Calculated properties

| Formula | Symmetry | Case | Theory | Result |
|---|---|---|---|---|
| La₄Y₂Cu₃P₃O₆ | Cmcm, No. 63 | - | HSE | calculated band gap 1.16 eV |
| Cs₃AuI₂ | P-3m1, No. 164 | against: Si | G0W0 from r2SCAN | calculated G0W0 band gap 5.28 eV |
| Y₂Co₃GaO₈ | P-1, No. 2 | - | r2SCAN, for its lowest face | γs 0.90 J/m^2; work function Φ 5.09 eV |
| Ba₂Pt₄CuSb₃ | C2, No. 5 | - | r²SCAN | atomic volume 23.2 Å^3/atom |